[GGA-PBE] Sc₂Ni₂N₃Cl₃ in P6̄m2: ρ_calc = 3.873 g/cm^3, mean distance to the closest neighbouring atom = 2.149 Å, unit cell dimension a = 3.548 Å, lattice constant c = 13.98 Å, average Ni-site bond length (first coordination sphere) = 2.045 Å
[GGA-PBEsol] ordered In₀.₅Al₀.₅P in P6̄m2: ρ_calc = 3.824 g/cm^3, mean distance to the closest neighbouring atom = 2.454 Å, unit cell dimension a = 4.250 Å, lattice constant c = 5.658 Å, ⟨d⟩ from the P site to its 5 NNs = 2.604 Å